T-La₂CuO₄ (I4/mmm, tetragonal) by LAK => density of states within about 0.2 eV of the Fermi energy 0.141 states/eV per atom
CoNiO₂ (P2/m, monoclinic), +2.4% (100) biaxial strain by AM05 => magnetic moment 0.00 Bohr magnetons per atom